Computed values

[transition-state theory on r2SCAN+rVV10] fully H-covered 4H-SiC(0001) with one adatom on each top Si site, reaction Si-H* + Hf(OtBu)4 → Si-Hf(OtBu)3* + tBuOH (Hf(OtBu)4 = tetrakis(tert-butoxo)hafnium), 1.56 nm² cell, gas at 10 Pa (remark: this method missed its lab check on sticking probabilities; from a constrained structure, not a true saddle; on the hexagonally stacked one of this polytype's two terraces; with estimated vibrations): common logarithm of the net per-site reaction rate in s⁻¹ at 150 °C, competition from other reactions ignored = -26.2, common logarithm of the net per-site reaction rate in s⁻¹ at 250 °C, competition from other reactions ignored = -22.4, common logarithm of the net per-site reaction rate in s⁻¹ at 350 °C, competition from other reactions ignored = -19.8, common logarithm of the net per-site reaction rate in s⁻¹ at 450 °C, competition from other reactions ignored = -17.9
[optB88-vdW//r2SCAN+rVV10] TiN(111) with a full monolayer of O at the next-layer N lattice sites and 1/3 ML H bonded to O, reaction O-H* + Ru(cymene)(chd) → O-Ru(chd)(cymene·H)* (Ru(cymene)(chd) = (1,3-cyclohexadiene)(p-cymene)ruthenium), 0.93 nm² cell (remark: not checked against measurements): energy change of reaction from isolated reactants to adsorbed products = -0.49 eV
[rev-vdW-DF2//r2SCAN+rVV10] AlN(0001) with θ(NH₂) = 0.75 and θ(NH₃) = 0.25 per top-layer Al atom, reaction N-H* + HfCp(NMe2)3 → N-Hf(C5H5)(NMe2)2* + HNMe2 (HfCp(NMe2)3 = (cyclopentadienyl)tris(dimethylamido)hafnium), 1.00 nm² cell (remark: not checked against measurements; the polar slab has an unscreened field): ΔE, separated reactants → separated products = 0.22 eV
[transition-state theory on HSE06-D3(BJ)//r2SCAN+rVV10] amorphous HfO₂ with 6.7 OH per 100 Å² of surface, reaction HfCl4 → HfCl3* + Cl* at a full inhibitor layer of 1,2-ethanedithiol (bound by ethanedithiol + OH* → C2H5S2* + H2O; 3.3 per nm²), 1.19 nm² cell, gas at 10 Pa (remark: not checked against measurements; one patch of a glass that a learned potential made; with estimated vibrations): log k (base 10, k in s⁻¹) for the surface reaction from the adsorbed state at 250 °C = 2.2
[r2SCAN+rVV10] bare Cu(110), MoCl5 adsorbed, 1.08 nm² cell: dipole moment change per cell upon adsorption (positive end outward = positive) = -0.77 e Å, adsorption-induced work function change = 1.15 eV, adsorption-energy ZPE correction = 0.01 eV, harmonic entropy change of adsorption, ΔS_ads(250 °C, 1 bar) = -194 J/(mol K)
[transition-state theory on rev-vdW-DF2//r2SCAN+rVV10] (0001) facet of wurtzite-type ZnO bearing 5.6 bridging hydroxyl (OH) groups per square nanometer, reaction [C4H9S]* + MoO2Cl2 → Cl* + [C4H9S]MoO2Cl at a full inhibitor layer of butanethiol (bound by BuSH + OH* → C4H9S* + H2O; 5.5 per nm²), less one molecule per cell,, 1.44 nm² cell, gas at 10 Pa (remark: not checked against measurements; from a constrained structure, not a true saddle; in the adsorbed product the ligand only bridges to the surface; other bonds change too; the polar slab has an unscreened field; the top may be a constrained point on the way into the layer; with estimated vibrations): log10(k_rev/s⁻¹) at 400 °C = 6.1
[rev-vdW-DF2//r2SCAN+rVV10] clean Ru(0001), reaction [C12H28NSi]* + HfCl4 → Cl* + [C12H28NSi]HfCl3* at a full inhibitor layer of (dimethylamino)dimethyl(octyl)silane (bound by SiMe2(nOct)(NMe2) → SiC12H28N* + ½ H2; 1.9 per nm²), 1.57 nm² cell (remark: not checked against measurements): energy change of reaction from isolated reactants to adsorbed products = 0.30 eV
[HSE06-D3(BJ)//r2SCAN+rVV10] a-Si₃N₄ with 4.3 NH₂/nm² and 4.3 NH/nm², reaction [C9H21NO3Si]H* + HfCl4 → [C9H21NO3Si]HfCl3* + HCl at a full inhibitor layer of (3-aminopropyl)triethoxysilane (bound by APTES → SiC9H22NO3* + H*; 1.7 per nm²), 1.16 nm² cell (remark: not checked against measurements; its edge-sharing tetrahedra may be unusually reactive; one patch of a glass that a learned potential made; the reference layer relaxed to a lower form; the slab has a lower form): ΔE, separated reactants → separated products = -0.18 eV
[transition-state theory on r2SCAN+rVV10] amorphous SiO₂ with 4.1 OH per 100 Å² of surface, MoCl5 adsorbed on a full inhibitor layer of octylphosphonic acid (bound by OctPO3H2 + OH* → PC8H18O3* + H2O; 4.1 per nm²), 1.45 nm² cell, gas at 10 Pa (remark: not checked against measurements; one patch of a glass that a learned potential made; the slab has a lower form; with estimated vibrations): log10(equilibrium coverage) of the molecularly adsorbed species at 400 °C, as a fraction of sites and with reactions neglected = -9.3
[transition-state theory on ωB97M-V//r2SCAN+rVV10] amorphous Al₂O₃ with 7.2 OH per 100 Å² of surface, reaction [C6H6N]* + GaCl3 → Cl* + [C6H6N]GaCl2 at a full inhibitor layer of aniline (bound by aniline + OH* → C6H6N* + H2O; 4.5 per nm²), less one molecule per cell,, 1.11 nm² cell, gas at 10 Pa (remark: not checked against measurements; from a constrained structure, not a true saddle; one patch of a glass that a learned potential made; the slab has a lower form; with estimated vibrations): common logarithm of the net per-site reaction rate in s⁻¹ at 150 °C, competition from other reactions ignored = 0.5, common logarithm of the net per-site reaction rate in s⁻¹ at 250 °C, competition from other reactions ignored = 2.3, common logarithm of the net per-site reaction rate in s⁻¹ at 350 °C, competition from other reactions ignored = 2.3
[transition-state theory on r2SCAN+rVV10] amorphous MoO₃ with 4.1 OH/nm² (model of the native oxide on Mo), tricarbonyl(trimethylenemethane)ruthenium adsorbed on a full inhibitor layer of bis(dimethylamino)dimethylsilane (bound by SiMe2(NMe2)2 + H* → SiC4H12N* + C2H7N; 2.0 per nm²), less one molecule per cell,, 1.46 nm² cell, gas at 10 Pa (remark: not checked against measurements; one patch of a glass that a learned potential made; the reference layer relaxed to a lower form; with estimated vibrations): log10(equilibrium coverage) of the molecularly adsorbed species at 250 °C, as a fraction of sites and with reactions neglected = -6.1
[rev-vdW-DF2//r2SCAN+rVV10] wurtzite CoO(0001) with 5.7 bridging OH per nm² (a model of native cobalt oxide), reaction Ru(acac)2(CO)2 → RuC12H14O6* (in which the surface's O-H bond parts; Ru(acac)2(CO)2 = bis(acetylacetonato)dicarbonylruthenium), 1.40 nm² cell (remark: r2SCAN+rVV10 missed its lab check on barriers; a lower, reacted state exists; this method nearly closes the oxide's gap): activation barrier from the adsorbed state = 0.85 eV
[r2SCAN+rVV10] Ge(100)-(2×1):H with one H per dimer atom, reaction AsH3 → AsH2* + H*, 1.28 nm² cell: newly formed As-Ge bond length in the product = 2.44 Å, newly formed H-Ge bond length in the product = 1.53 Å
[transition-state theory on rev-vdW-DF2//r2SCAN+rVV10] Si(100)-(2×1) surface with one NH₂ and one H per dimer and all NH₂ groups aligned on one side of the row, reaction MoCl5 → MoCl5* (in which the surface's Si-Si bond parts), 1.18 nm² cell, gas at 10 Pa (remark: this method missed its lab check on sticking probabilities; includes a rearrangement of the surface; the adsorbed molecule has a nearly broken bond; with estimated vibrations): log k (base 10, k in s⁻¹) for the surface reaction from the adsorbed state at 250 °C = -1.2
[ωB97M-V//r2SCAN+rVV10] amorphous TiO₂ surface of 4.1 OH/nm² carrying the O-MoOCl₃* product of the MoOCl₄ step O-H* + MoOCl₄ → O-MoOCl₃* + HCl, reaction MoOCl3* + H2 → MoHOCl2* + HCl, 1.46 nm² cell (remark: not checked against measurements; an unconfirmed saddle; one patch of a glass that a learned potential made): activation barrier from the adsorbed state = 0.93 eV, TS energy relative to separated reactants = 0.86 eV
[transition-state theory on optB88-vdW//r2SCAN+rVV10] bare W(110), (cyclopentadienyl)tris(dimethylamido)hafnium adsorbed on a full inhibitor layer of benzenethiol (bound by PhSH → C6H5S* + ½ H2; 2.0 per nm²), less one molecule per cell,, 1.48 nm² cell, gas at 10 Pa (remark: not checked against measurements; with estimated vibrations): log10(equilibrium coverage) of the molecularly adsorbed species at 250 °C, as a fraction of sites and with reactions neglected = -0.6